DFT results

formula, symmetry, functional, bulk modulus B_0 [GPa]
TiVO4, Pmn21, r²SCAN, 80
orthorhombic Y₃Ni₄As₄, "Immm, #71", PET-OMat-S (machine-learned potential), 108